Simulation summary

With r²SCAN+rVV10 on r²SCAN geometries, we obtain for (0001) cleavage through a layer of substitutional In on Ru sites in hexagonal Ru [P6_3/mmc] (In coverage 3.95 atoms nm⁻² or 1 per 4 primitive 1×1 cells, no net cell charge, cleavage through a 2.13 Å interlayer gap) (remark: not checked against measurements; r2SCAN probably overstates the clean faces' magnetism) a relaxed cleavage energy (sum over both faces) of 5.01 J m⁻².

With RPBE on rescaled r²SCAN geometries, we obtain for cleavage through a sheet of Se on Ir sites in the (111) plane of Ir [Fm-3m] (3.91 Se per nm² or 1 per 4 primitive cells of the plane, neutral cell, cut between atomic planes 2.22 Å apart) (remark: not checked against measurements) a relaxed cleavage energy (sum over both faces) of 2.57 J m⁻².